First-principles data

We ran r2SCAN on a Ti_Hf center in Hf1 Sb2 in I4/mcm (substitution level 1/8) and found that its electronic density of states near the Fermi level (within about 0.4 eV) is 0.293 states/eV per atom.